Simulation summary

Crystal, Space group, Case, Method, Remark, Result
gas-phase reaction Pd(PF3)4 → Pd(PF3)3 + PF3, -, -, a collision-limit estimate on PBE0-D3(BJ), not checked against measurements, log10 of an upper bound on the high-pressure rate constant in s⁻¹ (200 °C) 11.4
gas-phase reaction Ge(NH2)2(NMe2)2 → Ge(NH2)(NMe2)2 + NH2, -, -, a collision-limit estimate on ωB97M-V//PBE0-D3(BJ), not checked against measurements, log10 of an upper bound on the high-pressure rate constant in s⁻¹ (200 °C) -20.7; log10 of an upper bound on the high-pressure rate constant in s⁻¹ (300 °C) -13.8; log10 of an upper bound on the high-pressure rate constant in s⁻¹ (400 °C) -8.9
"aqueous GeH(OH)2-SiH3 + OH⁻ reaction (Ge–Si cleavage, SiGe cluster model)", -, "extra explicit waters: 3, etchant: 1 M, mechanism: associative", ωB97M-V/SMD//B3LYP-D4, this method missed its lab check; ωB97M-V's barriers for Ge and SiGe are far above those from measured etch rates, "Gibbs energy barrier at 25 °C (largest rise from the reactants or any minimum reached first) 79.2 kJ/mol; log10 of the Eyring rate per bond in s⁻¹ (25 °C, 1 mol/L of etchant) -1.1; log10 of the second-order Eyring rate constant per bond in L mol⁻¹ s⁻¹ (25 °C, dilute limit) -1.1"
adsorbate-free Rh (111) facet, -, "Si atom (in C6H18N3Si; bonded to 3 N, and to 2 Rh of the surface) of reacted SiH(NMe2)3 (split into C6H18N3Si (on Rh) and H (on Rh)), surface coverage 1.01 nm⁻²", r2SCAN ΔSCF on r2SCAN+rVV10 geometries, "its lab check passed, but had no case like this; other products may be lower", "core-level Si 2p3/2 binding energy (from the Fermi level, calibrated to one measured line) 100.78 eV"
"hydroxylated monoclinic HfO2(-111), with 2.3 terminal OH and 2.3 bridging OH per nm²", -, "band of the O-H stretch of OH bonded to Hf (one mode per cell) at the reacting site before the step OH* + CF3COOH → O2CCF3* + H2O, 1.3 nm² cell", PBEsol, such values missed their lab check in r2SCAN+rVV10, harmonic wavenumber 3704 cm-1
4H-carborundum, -, "P_C-C_i, 4H polytype, charge +1, on the C site with 4 Si at 1.89 Å, atom: P with 1 C at 1.87 Å and 4 Si at 2.14 to 2.28 Å, part of the defect", r2SCAN, -, Bader charge of P (ground state) -1.27 e
a-In-Zn-O (cation ratio In:Zn = 1:1), -, "O atom (neighbours In at 2.05 Å (which has 5 O), In at 2.09 Å (5 O), In at 2.18 Å (6 O); 2.54 Å from the defect) at an O vacancy (charge 0; the missing O was bonded to 4 In; nearest metals In at 1.9 Å, In at 2.1 Å, In at 2.2 Å, In at 2.4 Å and Zn at 3.5 Å)", r2SCAN ΔSCF, not checked against measurements; a learned potential made the glass; it may ionize in a larger cell, core-level O 1s binding-energy shift (relative to its element's mean in the defect-free film) -0.11 eV
amorphous In-Ga-Zn-O (In:Ga:Zn = 2:1:2), -, "Zn atom (bonded to 4 O; 3.67 Å from the defect) at interstitial H (charge -1; as H on metal; nearest metals Zn at 1.6 Å, In at 2.1 Å, Zn at 2.5 Å, Ga at 2.5 Å and Zn at 3.2 Å)", r2SCAN, "not checked against measurements; a learned potential made the glass; usually not the lowest form at this charge; includes a lasting rearrangement of the glass; without the cell's charged background, about 0.2 eV higher per unit of positive charge; with the core hole its sign may differ", initial-state Zn 1s binding-energy shift (relative to its element's mean in the defect-free film) 0.19 eV; initial-state Zn 1s binding-energy shift (relative to the same atom without the defect) -0.01 eV
elemental silicon (Si), -, "B_Si-Ga_Si, charge -1, spin 1/2, about C3v symmetry, nucleus: Si with 1 B at 2.05 Å and 3 Si at 2.39 to 2.40 Å, 2.05 Å from the atom with the most spin, mean of 3 alike", HSE06, "probably depends on the cell's size; rough, as it's sensitive to the k-mesh; the isotropic part lacks core polarization", isotropic ²⁹Si hyperfine coupling a 10.7 MHz; axial ²⁹Si hyperfine coupling b (A∥ = a + 2b) -1.48 MHz
a-Al2O3 (7.2 OH/nm²), -, "reaction [C6H6N]* + WF6 → F* + [C6H6N]WF5 at a full inhibitor layer of aniline (bound by aniline + OH* → C6H6N* + H2O; 4.5 per nm²), less one molecule per cell,, lateral cell area 1.11 nm², under 10 Pa of gas", transition-state theory on rev-vdW-DF2//r2SCAN+rVV10, "not checked against measurements; from a constrained structure, not a true saddle; one patch of a glass that a learned potential made; the slab has a lower form; with estimated vibrations", "log10 of the net rate per site in s⁻¹, ignoring competing reactions (250 °C) -9.7; log10 of the net rate per site in s⁻¹, ignoring competing reactions (400 °C) -7.7; log10 of the net rate per site in s⁻¹, ignoring competing reactions (550 °C) -6.4"
bare W(100), -, "one impact of a neutral 15 eV He atom, incident along the normal, on a line that passes 1.18 Å from W at the top and 1.79 Å from W at the top, slab at 0 K, depths below the host's highest atom, negative above it", r2SCAN molecular dynamics, "one trajectory, not a mean", depth of the projectile (at 13.7 fs) -0.12 Å; depth of the projectile (at 17.1 fs) 0.33 Å; depth of the projectile (at 27.6 fs) 0.23 Å; depth of the projectile (at 36.9 fs) -0.85 Å; depth of the projectile (at 42.3 fs) -1.99 Å; depth of the projectile (at 49.9 fs) -3.74 Å
a-InGaZnO4 (cooling rate 270 K/ps), -, "O atom (bonded to 3 In and 1 Ga; to 2 In and 1 Ga without the defect; 3.63 Å from the defect) at an O vacancy holding one H (charge -1; as H on metal; the missing O was bonded to 2 In and 1 Ga; nearest metals Zn at 1.5 Å, In at 1.9 Å, Zn at 2.1 Å, Zn at 2.6 Å and Ga at 3.0 Å)", LAK on r2SCAN geometries, "such values missed their lab check; a learned potential made the glass; metals trap two of the electrons, and in HSE06 such forms are almost never as stable as charge +1; includes a lasting rearrangement of the glass", quadrupole coupling C_Q of ¹⁷O 4.03 MHz
gas-phase dissociation MoCl4(PMe3) → MoCl4 + PMe3, -, -, PBE0-D3(BJ)//ωB97X-D3(BJ), not checked against measurements, bond dissociation energy at 0 K 1.53 eV
protonolysis reaction TiBr4(g) + HI(g) → TiBr3I(g) + HBr(g), -, -, transition-state theory with Eckart tunneling on CCSD(T)//ωB97X-D3(BJ), "the same calculation in ωB97M-V missed its lab check on rates; its basis overbinds saddles with such heavy atoms, so the barrier is probably too low", "log10 of the rate constant in cm³ molecule⁻¹ s⁻¹ (100 °C, high-pressure limit) -21.6; log10 of the rate constant in cm³ molecule⁻¹ s⁻¹ (200 °C, high-pressure limit) -19.6; log10 of the rate constant in cm³ molecule⁻¹ s⁻¹ (300 °C, high-pressure limit) -18.2; log10 of the rate constant in cm³ molecule⁻¹ s⁻¹ (400 °C, high-pressure limit) -17.3"
atomically adsorbed bromine on the silicon-terminated (210) face of TiSi (indexed with b < c < a), -, -, RPBE//rev-vdW-DF2, the same calculation in rev-vdW-DF2 missed its lab check on binding energies, harmonic free energy of adsorption at 10 Pa (200 °C) -1.80 eV; harmonic free energy of adsorption at 10 Pa (300 °C) -1.60 eV; harmonic free energy of adsorption at 10 Pa (400 °C) -1.40 eV
Si2N2O, Cmc21, "N on O's site next to interstitial H, charge +1, spin 1/2, about Cs symmetry, nucleus: Si with 4 N at 1.70 to 1.78 Å, 1.78 Å from the atom with the most spin, mean of 2 alike", r2SCAN on HSE06 geometries, the isotropic part lacks core polarization, isotropic ²⁹Si hyperfine coupling a 24.9 MHz; axial ²⁹Si hyperfine coupling b (A∥ = a + 2b) -0.46 MHz
an isolated pair of neutral Ne and Co atoms, -, "lowest electronic state found, relative to the separate atoms", scalar-relativistic r2SCAN, not checked against measurements, interaction energy (0.15 Å apart) 9276.2 eV; interaction energy (0.2 Å apart) 5265.0 eV; interaction energy (0.25 Å apart) 3295.4 eV; interaction energy (0.3 Å apart) 2223.2 eV; interaction energy (0.35 Å apart) 1525.1 eV; interaction energy (0.4 Å apart) 1044.1 eV
m-HfO2 (P21/c) with 12.5 cat.% Ce filling consecutive cation layers one by one along the polar phase's a axis, -, "supercell of Hf28Ce4O64, σij = 0 for all components", LDA, not checked against measurements, mean optical permittivity 5.32
bare TiN(100), -, "inhibitor layer of methanethiol (bound by MeSH → CH3S* + ½ H2), 1.78 nm² cell", rev-vdW-DF2//r2SCAN+rVV10, r2SCAN+rVV10 missed its lab check on layers' densities and losses; its electronic state is in doubt, reaction energy per added molecule (from 0 to 0.6 per nm²) -1.16 eV; reaction energy per added molecule (from 0.6 to 1.1 per nm²) -1.17 eV; reaction energy per added molecule (from 1.1 to 2.2 per nm²) -1.09 eV; reaction energy per added molecule (from 2.2 to 2.8 per nm²) -1.26 eV; reaction energy per added molecule (from 2.8 to 3.4 per nm²) -1.19 eV; reaction energy per added molecule (from 3.4 to 3.9 per nm²) -1.15 eV
bare Mo(110), -, "O atom (bonded to 3 Mo of the surface) of reacted MeSO3H (split into CH3OS (on Mo), O (on Mo) and OH (on Mo)), coverage 0.89 per nm²", RPBE ΔSCF on r2SCAN+rVV10 geometries, not checked against measurements; other products may be lower, "core-level O 1s binding-energy shift (relative to O bonded to S in gaseous MeSO3H, after adding the adsorbate-free surface's work function) -3.62 eV"
zirconium(IV) silicate (ZrSiO4), "I4_1/amd, No. 141", La_Si, DD-RSH-CAM, this method missed its lab check, highest stable charge 3 e; lowest stable charge -1 e
Li2AgIn, "F-43m, No. 216", r²SCAN geometry, r2SCAN + Boltzmann transport with a constant mean free path, not checked against measurements, "transverse orbital magnetoresistance Δρ/ρ (averaged over three axes, with field times mean free path at 100 T nm) 0.47 %; transverse orbital magnetoresistance Δρ/ρ (averaged over three axes, with field times mean free path at 1000 T nm) 18 %; longitudinal orbital magnetoresistance Δρ/ρ (averaged over three axes, with field times mean free path at 100 T nm) 0.30 %; longitudinal orbital magnetoresistance Δρ/ρ (averaged over three axes, with field times mean free path at 1000 T nm) 9.6 %"
the gas-phase reaction VOBr3 → VOBr2 + Br, -, -, a collision-limit estimate on ωB97M(2)//PBE0-D3(BJ), not checked against measurements, log10 of an upper bound on the high-pressure rate constant in s⁻¹ (200 °C) -15.4; log10 of an upper bound on the high-pressure rate constant in s⁻¹ (300 °C) -9.7; log10 of an upper bound on the high-pressure rate constant in s⁻¹ (400 °C) -5.7
rock-salt MgO, -, "(001) film at 0% biaxial strain, space group Fm-3m", LDA, not checked against measurements, strain energy relative to the stress-free cell 0.0 meV per formula unit; mean in-plane stress (positive if tensile) 0.0 GPa